{"compound": "(1 1 0)-oriented orthorhombic AgCuIn₂Bi₂ surface", "space_group": "F222, no. 22", "system": "film thickness 9.7 Å", "method": "HSEsol", "remark": "doubtful: it includes the strain energy of another functional's geometry", "surface energy [J/m2]": 0.51}
{"compound": "(0 0 1)-oriented monoclinic Y₂Nb₂C₃ surface", "space_group": "C2/m, no. 12", "system": "film thickness 10.9 Å", "method": "DFT-PBEsol", "surface energy [J/m2]": 1.83}
{"compound": "(1 0 0)-oriented tetragonal Ag₈Al surface", "space_group": "I4/mmm, no. 139", "system": "film thickness 12.8 Å", "method": "AM05", "remark": "doubtful: it includes the strain energy of another functional's geometry", "surface energy [J/m2]": 1.27}
{"compound": "(0001)-oriented rhombohedral Rh₂NiAl₄ surface", "space_group": "R3̄m, no. 166", "system": "film thickness 13.3 Å", "method": "r²SCAN+rVV10", "surface energy [J/m2]": 1.83}
{"compound": "La2AgSi2", "space_group": "C2/m", "system": "(010) surface, 4.4 Å film", "method": "DFT-PBEsol", "surface energy [J/m2]": 1.19}
{"compound": "Ta5Rh", "space_group": "P4/mmm", "system": "(110) surface, 9.2 Å film", "method": "hybrid DFT (HSE06)", "remark": "doubtful: it includes the strain energy of another functional's geometry", "surface energy [J/m2]": 2.69}
{"compound": "(0001)-oriented hexagonal Mn₃Ge surface", "space_group": "P6₃/mmc, no. 194", "system": "film thickness 8.2 Å", "method": "MACE-MPA-0 (machine-learned potential)", "surface energy [J/m2]": 1.62}
{"compound": "(112̄0)-oriented rhombohedral ordered In₀.₇₅Al₀.₂₅N surface", "space_group": "R3̄m, no. 166", "system": "film thickness 6.4 Å", "method": "DFT (r2SCAN)", "surface energy [J/m2]": 1.68}
{"compound": "(1 1 0)-oriented tetragonal Nb₂Rh₃Zn surface", "space_group": "P4/mmm, no. 123", "system": "film thickness 4.1 Å", "method": "SevenNet-l3i5 (machine-learned potential)", "surface energy [J/m2]": 1.59}
{"compound": "(0 0 1)-oriented orthorhombic ordered Mg₀.₅Zn₀.₅S surface", "space_group": "Pnma, no. 62", "system": "film thickness 20.6 Å", "method": "PET-OMat-S (machine-learned potential)", "surface energy [J/m2]": 0.43}
{"compound": "(1 1 0)-oriented orthorhombic AcBr₂I surface", "space_group": "Cmcm, no. 63", "system": "film thickness 8.9 Å", "method": "MACE-MPA-0 (machine-learned potential)", "surface energy [J/m2]": 0.29}
{"compound": "(112̄0)-oriented trigonal Zr₂Pd₃NiAl₂ surface", "space_group": "P3m1, no. 156", "system": "film thickness 4.2 Å", "method": "r²SCAN+rVV10", "surface energy [J/m2]": 2.04}